* Mg₂RhB₆ (space group Cmmm, no. 65): PBEsol, Reuss's bound at 300 K PBEsol-calculated K_Reuss at 300 K 180.1 GPa
* RbGaF4 (space group Cmcm): DFT-HSE06 calculated bandgap 7.9 eV
* SrPbSiS4 (space group Pnma): DFT-r2SCAN ΔHf -1.2 eV per atom
* RhSi (space group Pm-3m): DFT-PBEsol ΔHf -0.6 eV per atom; vs measured: RhSi (P213): formation enthalpy -122.17 kJ/mol
* YMgS₂ (space group R3̄m, no. 166): r2SCAN+rVV10 lowest plasma energy Ep over electric-field directions 2.92 eV, solar absorptance αs (flat surface) 57 %, LSPR quality factor −ε′/ε″ (λ = 633 nm) 0.00, spectral reflectance at 633 nm 28 %
* PbGeS₃ (space group P2₁, no. 4): r2SCAN+rVV10 crystallographic density Dx 5.01 g/cm^3, cohesive energy 3.77 eV per atom; vs measured: PbGeS3 (monoclinic, P21/c): density 5.05 g/cm³
* MgGa₂ (space group Pnma, no. 62): DFT-r2SCAN calculated bandgap 0.0 eV
* delafossite CuGaO₂: DFT-r2SCAN calculated Kane parameter Ep for the transition across the lowest direct bandgap 0.00 eV
* BaZrB₂O₆ (space group Pmn2₁, no. 31): DFT-HSE06 calculated bandgap 6.0 eV
* Ni₃InPbS₂ (space group R3̄m, no. 166): DFT-PBEsol magnetic moment 0.0 Bohr magnetons per atom
* MgTlSb (space group P-62m): DFT-r2SCAN atomic volume 28 A^3/atom
* Na₂LiSbSe₃ (space group P2₁3, no. 198): r2SCAN+rVV10 crystallographic density Dx 4.02 g/cm^3, cohesive energy 3.09 eV per atom
* CuAsP (space group P2₁/c, no. 14): DFT-r2SCAN crystallographic density Dx 5.27 g/cm^3, cohesive energy 3.46 eV per atom
* Nb₆ReRh (space group Pm3̄, no. 200): isotropic Eliashberg theory in PBEsol isotropic Eliashberg Tc 4.3 K
* LaYPt₂Si₂ (space group P6̄m2, no. 187): DFT-r2SCAN magnetic moment 0.0 Bohr magnetons per atom
* InZrS₃Cl (space group P2₁/m, no. 11): r2SCAN with spin-orbit coupling Eg (r2SCAN+SOC) 1.57 eV
* LiCu₂VO₄ (space group P4̄2m, no. 111), temperature: 900, carriers: electrons, doping: 19: r2SCAN's bands with HSE06's correction to the gap (with spin-orbit coupling) calculated band gap in the presence of spin-orbit coupling 2.10 eV
* ScAlMoO₆ (space group P321, no. 150): r2SCAN+U atomic volume 11 A^3/atom
* Na₂AuSb (space group Cmcm, no. 63): DFT-HSE06 calculated direct band gap 0.72 eV
* SrCo₂Al₉ (space group P6/mmm, no. 191): DFT-r2SCAN ΔHf -0.4 eV per atom
* RbBaSb (space group P6₃/mmc, no. 194), start: r²SCAN: GW (G₀W₀@r2SCAN) calculated bandgap 1.2 eV
* Ba₂SrSi (space group I4̄, no. 82): DFT-r2SCAN ΔHf -0.2 eV per atom
* CsLiMoO₄ (space group P3c1, no. 158): r2SCAN+U magnetic moment 0.0 Bohr magnetons per atom
* Ti2Te3 (space group R3m): r2SCAN+D4 crystallographic density Dx 6.01 g/cm^3, electronic density of states at the Fermi level N(EF) 0.373 per eV per atom